Computed values

With HSE06 ΔSCF on r²SCAN+rVV10 geometries, we obtain for a surface O atom (bonded to H and 2 Al, and to Ga of the adsorbate; 0.1 Å above the adsorbate-free surface's top heavy atom) beside the adsorbed product of the step O-H* + O-GaMe2* → (O)2GaMe* + CH4 (earlier: GaMe3 binds at O-H and loses Me as CH4) on hydroxylated α-Al2O3(0001) surface with 15.3 bridging OH groups per nm² (0.73 nm⁻² coverage) (remark: its lab check passed, but had no case like this; the product may have lower forms) an O 1s binding energy (referenced to the vacuum level of the adsorbate-free surface, calibrated to one measured line) of 536.92 eV and an O 1s binding energy shift relative to the substrate peak of 2.76 eV.
With HSE06 ΔSCF on r²SCAN+rVV10 geometries, we obtain for an O atom (in ClHO2V; bonded to H and V; accepting an H bond from O, donating an H bond to O) of the adsorbed product of the step O-VOCl2* + H2O → O-VOCl(OH)* + HCl (earlier: VOCl3 binds at O-H and loses Cl as HCl) on α-cristobalite SiO2(101) slab with single (Q3) silanols at a coverage of 4.9 nm⁻² (0.61 nm⁻² coverage) (remark: its lab check passed, but had no case like this; the product may have lower forms) an O 1s binding energy (referenced to the vacuum level of the adsorbate-free surface, calibrated to one measured line) of 537.83 eV and an O 1s binding energy shift relative to the substrate peak of -0.12 eV.
With r²SCAN ΔSCF on r²SCAN+rVV10 geometries, we obtain for a surface O atom (bonded to 4 La; 0.8 Å below the adsorbate-free surface's top heavy atom) beside intact adsorbed HfCl4 on La2O3(0001) (hexagonal phase, clean surface) (0.83 nm⁻² coverage) (remark: its lab check passed, but had no case like this; a little less sure, as it converged slowly) an O 1s binding energy (referenced to the vacuum level of the adsorbate-free surface, calibrated to one measured line) of 533.05 eV.
Calculations on a surface O atom (bonded to 4 Ga; 1.5 Å below the adsorbate-free surface's top heavy atom) beside reacted BCl3 (split into BCl2 (on Ga and O) and Cl (on Ga)) on beta-Ga2O3 (010) (clean surface) (0.73 nm⁻² coverage) with r²SCAN ΔSCF on r²SCAN+rVV10 geometries (remark: its lab check passed, but had no case like this; the surface is metastable, as it has a lower form; other products may be lower) yield an O 1s binding energy (referenced to the vacuum level of the adsorbate-free surface, calibrated to one measured line) of 536.84 eV, an O 1s binding energy shift relative to the substrate peak of 0.50 eV, an initial-state contribution to the substrate-referenced oxygen 1s binding-energy shift of 0.86 eV and a ΔBE_final(O 1s) vs. substrate peak of -0.36 eV.
With r²SCAN ΔSCF on r²SCAN+rVV10 geometries, we obtain for an O atom (bonded to C and Si; one of 3 alike) of intact adsorbed (3-aminopropyl)triethoxysilane on adsorbate-free Cu(111) (0.67 nm⁻² coverage) (remark: its lab check passed, but had no case like this; the hole is probably overscreened in this small cell) an EB(O 1s) (EF = 0, calibrated to one experimental line) of 532.26 eV.
With r²SCAN ΔSCF on r²SCAN+rVV10 geometries, we obtain for a surface O atom (bonded to Ti, and to Ti of the adsorbate; 0.4 Å above the adsorbate-free surface's top heavy atom) beside the adsorbed product of the step O-TiBr3* + H2O → O-TiBr2(OH)* + HBr (earlier: TiBr4 binds at O-H and loses Br as HBr) on hydroxylated (001) surface of anatase TiO2 with 4.7 terminal OH groups per nm² (0.78 nm⁻² coverage) (remark: its lab check passed, but had no case like this; the real surface's full reconstruction is left out; the product may have lower forms) an O 1s binding energy (referenced to the vacuum level of the adsorbate-free surface, calibrated to one measured line) of 535.57 eV, an O 1s binding energy shift relative to the substrate peak of -0.08 eV, an initial-state contribution to the substrate-referenced oxygen 1s binding-energy shift of -0.23 eV and a ΔBE_final(O 1s) vs. substrate peak of 0.15 eV.
Calculations on a surface O atom (bonded to 2 Zr, and to Al of the adsorbate; 0.2 Å below the adsorbate-free surface's top heavy atom) beside the adsorbed product of the step O-H* + AlMe2(OiPr) → O-AlMe(OiPr)* + CH4 on OH-terminated m-ZrO2(001) (7.5 bridging OH nm⁻²) (0.93 nm⁻² coverage) with r²SCAN ΔSCF on r²SCAN+rVV10 geometries (remark: its lab check passed, but had no case like this; the product may have lower forms) yield an O 1s binding energy (referenced to the vacuum level of the adsorbate-free surface, calibrated to one measured line) of 535.44 eV, an O 1s binding energy shift relative to the substrate peak of 0.42 eV, an initial-state contribution to the substrate-referenced oxygen 1s binding-energy shift of -0.01 eV and a ΔBE_final(O 1s) vs. substrate peak of 0.43 eV.
Calculations on a surface O atom (bonded to 2 Hf, and to Zn of the adsorbate; 0.7 Å below the adsorbate-free surface's top heavy atom; one of 2 alike) beside the adsorbed product of the step O-H* + ZnEt2 → O-ZnEt* + C2H6 on OH-terminated m-HfO2(001) (7.6 bridging OH nm⁻²) (0.95 nm⁻² coverage) with PBEsol ΔSCF on r²SCAN+rVV10 geometries (remark: its lab check passed, but had no case like this; the product may have lower forms) yield an O 1s binding energy (referenced to the vacuum level of the adsorbate-free surface, calibrated to one measured line) of 534.97 eV and an O 1s binding energy shift relative to the substrate peak of -0.43 eV.
With PBEsol ΔSCF on r²SCAN+rVV10 geometries, we obtain for an O atom (in C3H7O; bonded to C, and to 3 Mo of the surface) of reacted Ti(OiPr)4 (split into C9H21O3Ti (on Mo and O) and C3H7O (on Mo)) on Mo(110), with half a layer of O in threefold hollows (2×1) (coverage 0.55 per nm²) (remark: its lab check passed, but had no case like this; other products may be lower) an EB(O 1s) (EF = 0, calibrated to one experimental line) of 532.04 eV.
With HSE06 ΔSCF on r²SCAN+rVV10 geometries, we obtain for a surface O atom (bonded to 3 Zn, and to Si of the adsorbate; 0.1 Å below the adsorbate-free surface's top heavy atom) beside reacted Si2H6 (split into H4Si2 (on O and Zn) and 2 × H (on Zn)) on bare (10-10) facet of hexagonal wurtzite ZnO (0.75 nm⁻² coverage) (remark: its lab check passed, but had no case like this; other products may be lower) an O 1s binding energy (referenced to the vacuum level of the adsorbate-free surface, calibrated to one measured line) of 536.47 eV and an O 1s binding energy shift relative to the substrate peak of 1.10 eV.
With HSE06 ΔSCF on r²SCAN+rVV10 geometries, we obtain for an O atom (in O4Ru; bonded to Ru) of reacted RuO4 (inserted into a surface bond) on 2×1-reconstructed Ge(100) slab with both atoms of every dimer singly Cl-terminated (0.78 nm⁻² coverage) (remark: its lab check passed, but had no case like this; other products may be lower; less sure, as electrons probably drifted into a level that the hole pulls down) an O 1s binding energy (referenced to the vacuum level of the adsorbate-free surface, calibrated to one measured line) of 536.51 eV.
Calculations on an O atom (bonded to C, and to Ga of the surface) of intact adsorbed HCOOH on clean GaN(10-10) (1.01 nm⁻² coverage) with r²SCAN ΔSCF on r²SCAN+rVV10 geometries (remark: its lab check passed, but had no case like this; at best metastable, as a reacted form is lower) yield an O 1s binding energy (referenced to the vacuum level of the adsorbate-free surface, calibrated to one measured line) of 535.37 eV.
With r²SCAN ΔSCF on r²SCAN+rVV10 geometries, we obtain for an O atom (in C2H7OSn; bonded to H and Sn; accepting an H bond from O, donating an H bond to O) of the adsorbed product of the step O-SnMe3* + H2O → O-SnMe2(OH)* + CH4 (earlier: SnMe4 binds at O-H and loses Me as CH4) on non-crystalline InGaZnO4 carrying 6.9 OH per nm² of surface (0.86 nm⁻² coverage) (remark: its lab check passed, but had no case like this; one small patch, and a learned potential made the glass; the surface is metastable, as it has a lower form; the product may have lower forms) an O 1s binding energy (referenced to the vacuum level of the adsorbate-free surface, calibrated to one measured line) of 536.11 eV, an O 1s binding energy shift relative to the substrate peak of 1.56 eV, an initial-state contribution to the substrate-referenced oxygen 1s binding-energy shift of 0.35 eV and a ΔBE_final(O 1s) vs. substrate peak of 1.21 eV.
With r²SCAN ΔSCF on r²SCAN+rVV10 geometries, we obtain for a surface O atom (bonded to 3 Cu, and to Si of the adsorbate; 0.1 Å above the adsorbate-free surface's top heavy atom) beside reacted Si(nPr)Cl3 (split into C3H7Cl2Si (on Cu and O) and Cl (on Cu)) on clean Cu2O(111) (0.81 nm⁻² coverage) (remark: its lab check passed, but had no case like this; another termination may be more stable; the surface is metastable, as it has a lower form; includes a rearrangement of the slab; other products may be lower) an O 1s binding energy (referenced to the vacuum level of the adsorbate-free surface, calibrated to one measured line) of 537.14 eV, an O 1s binding energy shift relative to the substrate peak of 1.40 eV, an initial-state contribution to the substrate-referenced oxygen 1s binding-energy shift of 0.63 eV and a ΔBE_final(O 1s) vs. substrate peak of 0.77 eV.
Calculations on an O atom (in O3Ru; bonded to Ru, and to In of the surface) of reacted RuO4 (split into O3Ru (on In and P) and O (on In and P)) on clean InP(110) (0.68 nm⁻² coverage) with r²SCAN ΔSCF on r²SCAN+rVV10 geometries (remark: its lab check passed, but had no case like this; other products may be lower; less sure, as electrons probably drifted into a level that the hole pulls down) yield an O 1s binding energy (referenced to the vacuum level of the adsorbate-free surface, calibrated to one measured line) of 535.07 eV.
Calculations on an O atom (in OH; bonded to H, and to 3 Rh of the surface) of the adsorbed product of the step H2O → OH* + H* (H2O dissociates at a bond to H) on adsorbate-free Rh(111) (1.01 nm⁻² coverage) with RPBE ΔSCF on r²SCAN+rVV10 geometries (remark: the product may have lower forms) yield an EB(O 1s) (EF = 0, calibrated to one experimental line) of 531.24 eV.
Calculations on an added O atom (bonded to 1 Al at 1.86 Å and 3 Mo at 2.08 to 2.19 Å; 1.1 Å outside the electrode's outer plane) at interstitial O (1.1 Å outside the electrode's outer plane) in a stack of Mo(110)–amorphous Al2O3–Mo(110) junction with O added at an areal density of 6.2 nm⁻² with LAK ΔSCF on r²SCAN geometries (remark: atoms' shifts narrowly missed their lab check; one small model of the interface; the stack has a lower, rebuilt form; the oxide's binding energies are probably too high) yield an O 1s core-electron binding energy (CEBE) from the Fermi level, with one-line calibration to experiment of 530.53 eV.
With HSE06 ΔSCF on r²SCAN+rVV10 geometries, we obtain for an O atom (bonded to Si of the surface) of reacted O2 (split into O (on N) and O (on Si)) on amorphous Si2N2O surface with NH2, OH and NH densities of 1.7, 3.4 and 3.4 nm⁻², respectively (0.85 nm⁻² coverage) (remark: its lab check passed, but had no case like this; one small patch, and a learned potential made the glass; the surface is metastable, as it has a lower form; other products may be lower; less sure, as electrons probably drifted into a level that the hole pulls down) an O 1s binding energy (referenced to the vacuum level of the adsorbate-free surface, calibrated to one measured line) of 534.65 eV and an O 1s binding energy shift relative to the substrate peak of -1.66 eV.
With r²SCAN ΔSCF on r²SCAN+rVV10 geometries, we obtain for an O atom (in CO2; bonded to C) of reacted CO2 (inserted into a surface Si-Si bond) on Si(100)-(2×1) with every dimer capped by one NH2 and one H, the NH2 groups aligned on one side of the row (0.85 nm⁻² coverage) (remark: other products may be lower; less sure, as electrons probably drifted into a level that the hole pulls down) an O 1s binding energy (referenced to the vacuum level of the adsorbate-free surface, calibrated to one measured line) of 535.26 eV.
With PBEsol ΔSCF on r²SCAN+rVV10 geometries, we obtain for a surface O atom (bonded to Al, and to B of the adsorbate; level with the adsorbate-free surface's top heavy atom) beside intact adsorbed BCl3 on AlN(0001) with OH (θ = 3/4) and H2O (θ = 1/4) coadsorbed on separate top-layer Al atoms (1.00 nm⁻² coverage) (remark: its lab check passed, but had no case like this; the slab has an unscreened polarization field; the surface is metastable, as it has a lower form; the slab's own field lowers the top's lines by roughly 0.55 eV against the substrate's; a bond of the surface opens) an O 1s binding energy (referenced to the vacuum level of the adsorbate-free surface, calibrated to one measured line) of 535.78 eV.
With PBEsol ΔSCF on r²SCAN+rVV10 geometries, we obtain for a surface O atom (bonded to Ir, and to Ta of the adsorbate; 0.7 Å above the adsorbate-free surface's top heavy atom) beside intact adsorbed TaF5 on Ir(111)-(2×2)-O (θ = 1/4, fcc sites) (0.98 nm⁻² coverage) (remark: its lab check passed, but had no case like this; a bond of the surface opens) an EB(O 1s) (EF = 0, calibrated to one experimental line) of 529.43 eV.
Calculations on an O atom (bonded to C, and to 3 Ta of the surface) of intact adsorbed HCOOH on adsorbate-free Ta(110) (0.81 nm⁻² coverage) with RPBE ΔSCF on r²SCAN+rVV10 geometries yield an EB(O 1s) (EF = 0, calibrated to one experimental line) of 532.19 eV.
With HSE06 ΔSCF on r²SCAN+rVV10 geometries, we obtain for a surface O atom (bonded to 2 Ta; 2.0 Å below the adsorbate-free surface's top heavy atom) beside the adsorbed product of the step O-H* + O-AlMe2* → (O)2AlMe* + CH4 (earlier: AlMe3 monomer binds at O-H and loses Me as CH4) on non-crystalline Ta2O5 carrying 4.7 OH per nm² of surface (0.79 nm⁻² coverage) (remark: its lab check passed, but had no case like this; one small patch, and a learned potential made the glass; the surface is metastable, as it has a lower form; the product may have lower forms) an O 1s binding energy (referenced to the vacuum level of the adsorbate-free surface, calibrated to one measured line) of 534.93 eV and an O 1s binding energy shift relative to the substrate peak of -0.38 eV.